Within r²SCAN, substitutional Pb on the Y site in YAlN₂ [Pna2₁] (1-in-8 replacement) is found to have a substitution energy of 5.28 eV. Within HSE, substitutional Ge on the Al site in Y₄RhAl [F4̄3m] (1-in-4 replacement) is found to have a substitution energy of -0.33 eV.